Computed values

crystal, space group, method, result, measured
BaO6, C2/c, r²SCAN, density 3.40 g/cm³; energy above competing phases 76 meV/atom; cohesive energy 3.56 eV/atom, -
tetragonal spinel ferrous chromite, -, r2SCAN+U, density 5.02 g/cm³; energy above competing phases -49 meV/atom, "FeCr2O4 (chromite, spinel, Fd-3m): density = 5.1 g/cm³ (natural mineral, usually contains some Mg and Al)"
InGeSb, Pmn21, r2SCAN+rVV10, density 5.64 g/cm³; energy above competing phases 82 meV/atom; cohesive energy 3.22 eV/atom; states at Fermi level 0.01 per eV per atom, -
TiSbTe4, P-3, r2SCAN+rVV10, density 6.02 g/cm³; energy above competing phases 26 meV/atom; cohesive energy 3.40 eV/atom; states at Fermi level 0.22 per eV per atom, -